First-principles data

Within r2SCAN+SOC, a neutral Ag vacancy defect (Vac_Ag) in Zn₂AgSc in Fm3̄m, #225 (calculated in a cell of 32 atoms) is found to have a DOS within ~0.4 eV of EF of 0.415 states/eV per atom.

GeSi₈C₃ in Pmm2, #25 was studied in AM05, where its DOS within ~0.4 eV of EF equals 0.122 states/eV per atom.